## tantalum niobium antimonide (Ta₅Nb₆Sb) (Immm, No. 71)
r2SCAN results
width of hyperbolic range: 0.00 eV
mean interband ε2 from 800 to 2500 nm: 55

## BaPdPtSn₂ intermetallic (I-4m2, No. 119)
r2SCAN results
width of hyperbolic range: 0.00 eV
mean interband ε2 from 800 to 2500 nm: 19